DFT results

1. Sr<sub>3</sub>Sb (space group Pnma): r2SCAN+rVV10 average QTAIM atomic volume of Sr 36.6 Å³, average QTAIM atomic volume of Sb 61.4 Å³